Computed values

Task: estimate the detailed balance with unit sticking on optB88-vdW//rev-vdW-DF2 result for the CH3CHCH2 adsorbate on Ru(0001) (remark: the same calculation in rev-vdW-DF2 missed its lab check on binding energies).
Answer: log10 of the desorption rate constant in s⁻¹ at 200 °C 3.5, log10 of the desorption rate constant in s⁻¹ at 300 °C 5.9 and log10 of the desorption rate constant in s⁻¹ at 400 °C 7.6

Task: estimate the r2SCAN+rVV10 result for the reaction Ru(tmm)(CO)3 → Ru(tmm)(CO)2* + CO (Ru(tmm)(CO)3 = tricarbonyl(trimethylenemethane)ruthenium) at a full inhibitor layer of methanesulfonic acid (bound by MeSO3H + OH* → CH3SO3* + H2O; 3.4 per nm²) on amorphous SiO2 with 4.1 OH per 100 Å² of surface (cell footprint 1.45 nm²) (remark: not checked against measurements; one patch of a glass that a learned potential made; the slab has a lower form).
Answer: E(adsorbed products) − E(separated reactants) 1.45 eV and reaction energy between isolated reactants and isolated products 1.72 eV

Task: estimate the scalar-relativistic CCSD(T) result for an isolated pair of neutral H and Ag atoms (lowest electronic state found, head-on collision, by centre-of-mass energy) (remark: not checked against measurements).
Answer: apsis of the collision at 1000 eV 0.1943 Å and apsis of the collision at 3000 eV 0.1044 Å

Q: What does HSE06-D3(BJ)//r2SCAN+rVV10 give for the etch step (*N)2(*NH)SiF + PF5(g) → (*N)2SiF2···*NH(PF4) (PF5 adding across the Si-N back bond (to *NH)) on β-Si3N4(0001) with NH2 and NH coverages of 6.0 and 6.0 nm⁻² (computational cell spanning 1.50 nm² in the surface plane) (remark: other bonds change too; the saddle covers only a later part of the step)?
A: The calculated band gap of the thin slab at the transition state, including surface states is 3.30 eV.

Task: estimate the RPBE//r2SCAN+rVV10 result for the reaction SiMe3(NHSiMe3) → Si2C5H16N* + CH3* (SiMe3(NHSiMe3) = hexamethyldisilazane) on bare W(110) (1.13 nm² cell) (remark: r2SCAN+rVV10 missed its lab check on barriers).
Answer: ΔE‡ (from the adsorbed state) 0.81 eV and transition-state energy referenced to the reactants at infinite separation 1.89 eV

Task: estimate the r2SCAN + T-matrix result for Sb on Zn's site in ZnInGaO4 in R3m (ordered model, charge +1) (remark: not checked against measurements; the defect's scattering is probably a little low; a weak resonance can come from the cell's size; the real, disordered material conducts heat much less well).
Answer: resonant frequency of phonon–defect scattering 1.3 THz

Task: estimate the transition-state theory with Eckart tunneling on ωB97M-V//ωB97X-D3(BJ) result for the gas-phase abstraction Cu(iPr-amd) + H → Cu(CH3CH(CH2)NC(CH3)NCH(CH3)CH3) + H2 (iPr-amd: N,N'-diisopropylacetamidinate) (remark: not checked against measurements; the pair may be trapped as a complex).
Answer: log10 of the high-pressure-limit rate constant (cm³ molecule⁻¹ s⁻¹) at 100 °C -13.6, log10 of the high-pressure-limit rate constant (cm³ molecule⁻¹ s⁻¹) at 200 °C -13.2, log10 of the high-pressure-limit rate constant (cm³ molecule⁻¹ s⁻¹) at 300 °C -12.9 and log10 of the high-pressure-limit rate constant (cm³ molecule⁻¹ s⁻¹) at 400 °C -12.6

Q: What does r2SCAN ΔSCF give for an O atom (of a hydroxyl; neighbours Ga at 1.86 Å (which has 4 O), Ga at 1.96 Å (5 O); H at 0.982 Å; 0.98 Å from the defect) at interstitial H (charge +1; as a hydroxyl; nearest metals Ga at 2.3 Å, Ga at 2.4 Å, Ga at 2.5 Å, Ga at 2.8 Å and Ga at 3.4 Å) in amorphous indium-gallium oxide (1:5 In:Ga) (remark: a learned potential made the glass; includes a lasting rearrangement of the glass; without the cell's charged background, about 0.2 eV higher per unit of positive charge)?
A: The O 1s core-level binding energy shift relative to the O average in the defect-free film is 1.36 eV.

Task: estimate the r²SCAN result for an O_i center in 4H-SiC in P6_3mc, hexagonal (4H polytype, charge state -2) (remark: such values missed their lab check; the frozen core may make Si's shifts 10 to 20% too large).
Answer: initial-state Si 2p core-level binding-energy shift relative to the perfect crystal, averaged over 4 atoms 1.8 Å from the defect center -0.74 eV and initial-state Si 2p core-level binding-energy shift relative to the perfect crystal, averaged over 5 atoms 3.6 Å from the defect center -0.84 eV

Task: estimate the r²SCAN result for an O atom (bonded to 2 In; 3.74 Å from the defect) at an O vacancy holding one H (charge +1; as H on metal; the missing O was bonded to 3 In; nearest metals In at 2.0 Å, In at 2.1 Å, In at 2.5 Å, Ga at 3.2 Å and In at 3.5 Å) in amorphous In-Ga oxide (In:Ga = 1:1) (remark: not checked against measurements; a learned potential made the glass; without the cell's charged background, about 0.2 eV higher per unit of positive charge; with the core hole its sign may differ).
Answer: initial-state chemical shift of the O 1s binding energy from its mean in the defect-free film -1.07 eV and initial-state chemical shift of the O 1s XPS binding energy from the same atom's defect-free value 0.02 eV

Q: What does scalar-relativistic LDA give for the aluminum–rhenium neutral-atom pair in isolation (lowest potential curve found, separated-atom asymptote set to zero) (remark: not checked against measurements)?
A: The pair interaction energy at an interatomic distance of 0.25 Å is 9157.0 eV, the pair interaction energy at an interatomic distance of 0.3 Å is 5819.8 eV, the pair interaction energy at an interatomic distance of 0.35 Å is 3891.9 eV, the pair interaction energy at an interatomic distance of 0.4 Å is 2707.4 eV, the pair interaction energy at an interatomic distance of 0.45 Å is 1931.1 eV and the pair interaction energy at an interatomic distance of 0.5 Å is 1395.7 eV.

Q: What does r2SCAN on r2SCAN+rVV10 geometries give for a surface Co atom (bonded to 7 Si, and to Si of the adsorbate; 0.4 Å below the adsorbate-free surface's top heavy atom) beside reacted SiCl4 (split into Cl2Si (on Co) and 2 × Cl (on Co and Si)) on clean Si-Co-Si trilayer-terminated CoSi2(111) (adsorption density 0.91 nm⁻²) (remark: other products may be lower)?
A: The Bader effective charge of cobalt in the ground state is -1.14 e and the atoms-in-molecules (AIM) charge on Co with the core vacancy present and its charge counted is -0.81 e.

Task: estimate the r2SCAN-D4/SMD//B3LYP-D4 with no outer waters result for the formation of singlet trigonal bipyramidal [InF2(OH)(H2O)2] from singlet octahedral [InF2(OH)(H2O)3] in aqueous solution (balancing H2O in the liquid state) (remark: not checked against measurements).
Answer: standard free energy change ΔG° at 25 °C 13.6 kJ mol⁻¹

Task: estimate the r2SCAN+rVV10 result for single Fe atom on freestanding pristine monolayer 1T-PtSe2 (remark: not checked against measurements; may not be converged).
Answer: through-sheet diffusion barrier from the deepest site 1.07 eV

Q: What does optB88-vdW//r2SCAN+rVV10 give for the reaction HfCl4 → HfCl3* + Cl* at a full inhibitor layer of ethanethiol (bound by EtSH + OH* → C2H5S* + H2O; 3.3 per nm²) on amorphous HfO2 with 6.7 OH per 100 Å² of surface (cell footprint 1.19 nm²) (remark: not checked against measurements; one patch of a glass that a learned potential made)?
A: The E(adsorbed products) − E(separated reactants) is -1.18 eV.

Q: What does HSE06 give for the F_i–H_i pair in monoclinic ZrO2 in P2_1/c, monoclinic (spin-1/2 center with charge -1 and roughly C1 symmetry) (remark: this charge is never the stable one)?
A: The total fluorine spin population is 0.00 electrons, the total hydrogen spin population is 0.01 electrons, the total oxygen spin population is 0.28 electrons and the total zirconium spin population is 0.70 electrons.

Task: estimate the r2SCAN with spin–orbit coupling + Boltzmann transport with a constant mean free path result for Ni3Sn in Pmmn, orthorhombic (r²SCAN geometry, a < c < b setting) (remark: not checked against measurements).
Answer: transverse Lorentz-force magnetoresistance Δρ/ρ (mean over three axes, B × MFP = 100 T nm) 1.4 %, transverse Lorentz-force magnetoresistance Δρ/ρ (mean over three axes, B × MFP = 1000 T nm) 33 %, orbital contribution to the longitudinal magnetoresistance at Bλ = 100 T nm, averaged over x, y and z 0.74 % and orbital contribution to the longitudinal magnetoresistance at Bλ = 1000 T nm, averaged over x, y and z 16 %

Q: What does optB88-vdW//rev-vdW-DF2 give for the Si-terminated MoSi2(10-11) slab (hexagonal bulk structure) with SiHI3 adsorbed (remark: the same calculation in rev-vdW-DF2 missed its lab check on binding energies)?
A: The harmonic Gibbs free energy of adsorption at 10 Pa and 200 °C is 0.52 eV, the harmonic Gibbs free energy of adsorption at 10 Pa and 300 °C is 0.79 eV and the harmonic Gibbs free energy of adsorption at 10 Pa and 400 °C is 1.05 eV.

Q: What does CCSD(T)//ωB97X-D3(BJ) give for gaseous MoOClI (name: chloroiodooxomolybdenum) (remark: not checked against measurements; probably a little low, as the bonds to iodine come out too short)?
A: The vertical electron affinity (VEA) is 2.11 eV and the anion VDE is 2.25 eV.

Task: estimate the PBE0-D3(BJ)//ωB97X-D3(BJ) result for gaseous WSCl (name: chlorosulfidotungsten) (remark: not checked against measurements).
Answer: VIE 8.99 eV, adiabatic IP 8.28 eV and vertical electron affinity (VEA) 1.78 eV

Task: estimate the ωB97M-V/SMD//B3LYP-D4 with no outer waters result for the aqueous conversion of [Ga(C2H5O7P2)(OH)(H2O)2]⁻ (trigonal bipyramidal, singlet, ligand bound by 2 phosphoryl O, protonated at alcohol O and phosphoryl O) to [Ga(C2H6O7P2)(OH)2]⁻ (tetrahedral, singlet, ligand bound by 2 phosphoryl O, protonated at alcohol O and phosphoryl O ×2) (balanced by liquid water; ligand, in any protonation state: 1-hydroxyethane-1,1-diphosphonate) (remark: not checked against measurements).
Answer: standard free energy change ΔG° at 25 °C -2.2 kJ mol⁻¹

Q: What does rev-vdW-DF2 give for H atom transfer from adsorbed CH2CHCH to the Al-terminated RuAl(100) surface, leaving CHCHCH* (remark: not checked against measurements)?
A: The reaction energy relative to isolated adsorbed species, without coadsorbate interactions is 0.11 eV.

Task: estimate the r²SCAN result for the Si_Cu + H_i defect complex in Cu in Fm-3m, cubic (108-site cell, d_pair = 3.99 Å, 1 host neighbor in common, CN(H–Cu) = 6).
Answer: closest H-Cu contact 1.82 Å

Q: What does r2SCAN + T-matrix and Boltzmann transport give for an As_In center in zinc-blende InP in F-43m, cubic (1 × 10²⁰ neutral defects per cubic centimeter) (remark: this method missed its lab check)?
A: The average inverse relaxation time for phonon-defect scattering at 0.5 THz (mass term only) is 0.0062 ns⁻¹, the average inverse relaxation time for phonon-defect scattering at 1 THz (mass term only) is 0.13 ns⁻¹, the average inverse relaxation time for phonon-defect scattering at 1.5 THz (mass term only) is 1.1 ns⁻¹, the average inverse relaxation time for phonon-defect scattering at 2 THz (mass term only) is 8.3 ns⁻¹ and the average inverse relaxation time for phonon-defect scattering at 3 THz (mass term only) is 36 ns⁻¹.